First-principles data

aqueous cleavage of the Si-Cl bond of Si(OSiH3)(OH)2-Cl (a cluster model of SiO2 with leftover Cl) by water, 3 further explicit waters, in pure water, an alternative to the lowest path found, associative path by ωB97M-V/C-PCM//B3LYP-D4 (remark: this method missed its lab check) → Gibbs energy barrier at 25 °C (largest rise from the reactants or any minimum reached first) 39.6 kJ/mol
wet-etch step in which HF and H<sub>3</sub>O⁺ in water jointly break the Sn-O bond of the SnO<sub>2</sub> cluster model Sn(OH)<sub>2</sub>F-OSn(OH)<sub>3</sub>, 3 further explicit waters, etchant at 1 mol/L, its parts already together, a path on which the metal first binds the new group by LC-ωPBE-D3(BJ)/SMD//B3LYP-D4 (remark: this method missed its lab check; the metal has fewer neighbors than in many solids, so may react far more easily than its film; the metal may hold too few waters; ωB97M-V's barriers on metals are below measured ones; forms with a further bridge, which can be much lower, were left out) → Gibbs energy barrier at 25 °C (largest rise from the reactants or any minimum reached first) 65.6 kJ/mol, log10 of the Eyring rate per bond in s⁻¹ (25 °C, 1 mol/L of preassociated etchant) 1.3
the aqueous cleavage of the Si-N bond of Si(OH)3-NH2 (a cluster model of silicon nitride) by HF with acetic acid, 3 further explicit waters, etchant at 1 mol/L, its parts already together, associative path by PBE0-D3(BJ)/SMD//B3LYP-D4 (remark: this method missed its lab check; ωB97M-V's Si-N barriers are far below those from measured etch rates) → Gibbs energy barrier at 25 °C (largest rise from the reactants or any minimum reached first) 17.6 kJ/mol, log10 of the Eyring rate per bond in s⁻¹ (25 °C, 1 mol/L of preassociated etchant) 9.7
aqueous reaction of water with the In<sub>2</sub>O<sub>3</sub> model cluster InF<sub>2</sub>(H<sub>2</sub>O)-OIn(OH)<sub>2</sub>(H<sub>2</sub>O) that breaks the In–O bond, 3 further explicit waters, in pure water, hydrolysis by PBE0-D3(BJ)/SMD//B3LYP-D4 (remark: this method missed its lab check; the metal has fewer neighbors than in many solids, so may react far more easily than its film; the metal may hold too few waters; ωB97M-V's barriers on metals are below measured ones; forms with a further bridge, which can be much lower, were left out) → Gibbs energy barrier at 25 °C (largest rise from the reactants or any minimum reached first) 43.6 kJ/mol, log10 of the Eyring rate per bond in s⁻¹ (25 °C, in pure water) 5.2